| crystal | space group | system | functional | remark | G0W0 hole inelastic mean free path at 2 eV [nm] |
|---|---|---|---|---|---|
| Lu₃Se₂S₂ | Cmmm, No. 65 | start: r²SCAN | G₀W₀@r²SCAN | a lower bound | 9.9 |